Simulation summary

ordered In<sub>0.6</sub>Ga<sub>0.4</sub>Te in I4/mmm, No. 139, (1 1 0) slab, 6.1 Å thick film; HSE12 (remark: doubtful); D(E) averaged from about 0.2 eV below to about 0.2 eV above E<sub>F</sub>: 0.299 states/eV per atom
RhCo<sub>8</sub> in I4/mmm, No. 139, (1 0 0) slab, 7.5 Å thick film; r2SCAN meta-GGA; D(E) averaged from about 0.2 eV below to about 0.2 eV above E<sub>F</sub>: 0.777 states/eV per atom; near-E<sub>F</sub> spin polarization: -61.41 %; maximum spin magnetic moment on a single atom: 2.152 μB
Au<sub>6</sub>Ag<sub>5</sub>Sn, (010) film, ~9 Å thick ({11-20} of the parent hexagonal lattice); r2SCAN meta-GGA; work function φ: 4.41 eV
Ti3TaN in Pm-3m; DFT (PBEsol); D(E) averaged from about 0.4 eV below to about 0.4 eV above E<sub>F</sub>: 0.648 states/eV per atom
PdSnS in Pca21, (010) surface, 18.3 Å film; HISS (remark: doubtful: the k-points may have missed a band edge, or a crossing of bands); E<sub>vac</sub> − E<sub>CBM</sub>: 3.91 eV
NbMo<sub>2</sub> in I4/mmm, No. 139, (0 0 1) slab, 9.5 Å thick film; PET-OMat-S (machine-learned potential); surface energy γ: 3.50 J/m²
cobalt distannide in I4/mcm, No. 140, Ta-on-Co substitution, 1 out of 8; DFT (PBEsol); D(E) averaged from about 0.4 eV below to about 0.4 eV above E<sub>F</sub>: 0.568 states/eV per atom
CdZnS2 in Cm, (010) surface, 5.9 Å film; PET-MAD-S 1.6 (machine-learned potential); surface energy γ: 0.52 J/m²
Sr<sub>2</sub>LaYO<sub>8</sub> in Cm, No. 8; M11-L; D(E) averaged from about 0.4 eV below to about 0.4 eV above E<sub>F</sub>: 0.903 states/eV per atom
Pb<sub>2</sub>TiSnO<sub>6</sub> in I4mm, No. 107; DFT (PBEsol); hole eff. mass (directional harmonic avg.): 0.612 m_0; highest Γ-point phonon frequency of the simulation cell: 779.6 cm⁻¹
Hf<sub>2</sub>ZrTiS<sub>8</sub> in P3m1, No. 156, neutral S vacancy (site 8 of 8), supercell size: 36 atoms; r2SCANh; calculated HOMO-LUMO energy gap ΔE<sub>HL</sub>: 0.000 eV
In2Ga5PAs6 in R3m, neutral In vacancy (site 2 of 2), 42-atom cell, from the pure elements; MS-PBEl (remark: doubtful: it includes the strain energy of another functional's geometry); E<sub>f</sub>: 2.19 eV
Y<sub>8</sub>BTe<sub>4</sub>S<sub>3</sub> in R-3m, No. 166, neutral Y vacancy (6-fold site), supercell size: 32 atoms; r2SCAN meta-GGA; mean outward relaxation of the nearest neighbours around the defect: 0.027 Å; greatest distance moved by any host atom: 0.231 Å
Sr4In2Au6Sn3Ge5 in Fmm2; optPBE-vdW; D(E) averaged from about 0.4 eV below to about 0.4 eV above E<sub>F</sub>: 0.324 states/eV per atom; alloy formation enthalpy from the P-4m2 parent compounds Sr<sub>2</sub>InAu<sub>3</sub>Sn<sub>4</sub> and Sr<sub>2</sub>InAu<sub>3</sub>Ge<sub>4</sub>: 2.679 meV atom⁻¹
Mg<sub>3</sub>HfZr<sub>12</sub> in P4/mmm, No. 123, neutral antisite Mg on the Zr sublattice (site 5 of 5), supercell size: 32 atoms; HSE06 hybrid DFT; D(E) averaged from about 0.4 eV below to about 0.4 eV above E<sub>F</sub>: 0.875 states/eV per atom
trigonal HfZrTiS6 (hafnium zirconium titanium sulfide) in P3m1; DD-r2SCANH; calculated widest DOS gap near the Fermi level E<sub>F</sub>: 1.183 eV; calculated HOMO-LUMO energy gap ΔE<sub>HL</sub>: 1.183 eV
Ti<sub>4</sub>Cr<sub>2</sub>C<sub>3</sub>N<sub>3</sub> in P3m1, No. 156, neutral antisite Cr on the Ti sublattice (site 4 of 4), supercell size: 48 atoms; r2SCAN meta-GGA; mean outward relaxation of the nearest neighbours around the defect: -0.026 Å; greatest distance moved by any host atom: 0.037 Å
Cd<sub>2</sub>SPo in I-42d, No. 122; DFT (PBEsol) (remark: without LO-TO splitting); highest optical phonon frequency at Γ: 264 cm⁻¹
Ba<sub>2</sub>IrO<sub>6</sub> in Fm-3m, No. 225, neutral Ba vacancy, supercell size: 72 atoms; BEEF-vdW; D(E) averaged from about 0.4 eV below to about 0.4 eV above E<sub>F</sub>: 0.597 states/eV per atom
CaCo<sub>2</sub>P<sub>2</sub> in P4/nmm, No. 129, (1 0 0) slab, 3.8 Å thick film; DFT (PBEsol); surface energy γ: 1.30 J/m²
YbSi<sub>3</sub> in I4/mmm, No. 139, neutral H at an interstitial site, in the ytterbium-rich limit, using a cell of 64 atoms; r2SCAN meta-GGA; E<sub>f</sub>: 0.93 eV
RaSnF6 in R-3; DFT (PBEsol); mean atomic volume: 15.5 Å³/atom
Ti2Mo2S7Te in P3m1; HSE06+D3(BJ); D(E) averaged from about 0.4 eV below to about 0.4 eV above E<sub>F</sub>: 0.214 states/eV per atom; near-E<sub>F</sub> spin polarization: 30.98 %; maximum spin magnetic moment on a single atom: 0.536 μB
Ti4Ta4C7N in I-42m, middle pair; r2SCAN+SOC (remark: doubtful: it includes the strain energy of another functional's geometry); pair association energy (negative favors association): 0.147 eV
Sc<sub>4</sub>RuCo<sub>3</sub> in P4/mmm, No. 123, Ta-on-Sc substitution (next to 8 Co), 1 out of 16; DFT (PBEsol); D(E) averaged from about 0.4 eV below to about 0.4 eV above E<sub>F</sub>: 0.561 states/eV per atom; near-E<sub>F</sub> spin polarization: 1.39 %; maximum spin magnetic moment on a single atom: 0.280 μB
Sc<sub>2</sub>AgGa in P4/mmm, No. 123; PET-OMAD-S (machine-learned potential); mean atomic volume: 18.8 Å³/atom
Mg<sub>4</sub>RhAu<sub>2</sub>Ag in R-3m, No. 166, Cd-on-Mg substitution (next to 3 Ag, 4 Au, 6 Mg and 1 Rh), 1 out of 16; rev-vdW-DF2 (remark: doubtful: it includes the strain energy of another functional's geometry); energy of substitution: 0.59 eV
RbFeO6I in P312, neutral Ar interstitial, 27-atom cell, from the pure elements; DFT (PBEsol); E<sub>f</sub>: 1.22 eV
Rb2CoO3 in Cmce, (110) surface, 7.8 Å film; HSE06 hybrid DFT (remark: not the ground state; doubtful: the cells may be in different spin or electronic states, so their differences needn't come from the stated change); calculated electronic band gap: 1.32 eV
CsTlZn<sub>2</sub>Sb<sub>2</sub> in P-3m1, No. 164, (11-20) slab, 9.0 Å thick film; r2SCAN meta-GGA; surface energy γ: 0.37 J/m²
Ag<sub>3</sub>PS<sub>3</sub> in R3c, No. 161; rSCAN (remark: doubtful: it includes the strain energy of another functional's geometry); formation energy from the elements: -0.17 eV per atom
ordered GaP<sub>0.125</sub>As<sub>0.875</sub> in P2, No. 3, Cd-on-Ga substitution (site 3 of 4), 1 out of 16; r2SCAN+D4 (remark: doubtful); energy of substitution: 1.26 eV